When SiGeO4 [I-4] is calculated with PET-OMAD-S+D3(BJ) (machine-learned potential), the ΔE_mix vs. I4̄2d SiO₂ and I4̄2d GeO₂ is 10.62 meV/atom.
We ran HISS on ordered Si₀.₂₅Ge₀.₇₅O₂ [#81] (remark: doubtful: it includes the strain energy of another functional's geometry) and found that its ΔE_mix vs. I4̄2d SiO₂ and I4̄2d GeO₂ is 6.878 meV/atom.